## Si, pair made of a substitutional N atom and a substitutional Se atom, charge +1, atom: Se with 3 Si at 2.42 Å, part of the defect
HSE06 ΔSCF on r2SCAN geometries results
remark: such values missed their lab check, which had only other elements; one k-point can split like atoms by about 0.3 eV; less sure, as charge may have moved towards the hole
Se 3d binding energy minus that of selenium substituting for silicon in charge state 0: 0.44 eV

## 2H-WSe2 (P63/mmc), N on Se's site, 2H polytype, at the measured lattice, charge -1, atom: Se with 3 W at 2.54 Å and 1 N at 2.85 Å, 2.9 Å from the defect
PBEsol ΔSCF on r2SCAN geometries results
remark: such values missed their lab check, which had only other elements
Se 3d BE shift vs. pristine crystal: -0.52 eV